First-principles data

YIr3P (I4mm) was studied in r²SCAN, where its phonon-limited resistivity at 300 K along the most conductive direction (r2SCAN) equals 27.54 micro-ohm cm, its resistivity anisotropy ρ<sub>max</sub>/ρ<sub>min</sub> (r2SCAN) equals 1.97, its phonon-limited resistivity at 77 K from the Ziman formula (r2SCAN) equals 5.80 micro-ohm cm, its temperature coefficient of the phonon-limited resistivity at 300 K in r2SCAN equals 0.360 % per K, its τ<sub>Drude</sub> (300 K, r2SCAN) equals 11.9 fs and its Drude plasma frequency calculated with r2SCAN equals 3.53 eV.

TiMnGa<sub>2</sub> (P4/mmm, tetragonal) was studied in r²SCAN, where its net magnetization equals 0.76 Bohr magnetons per atom.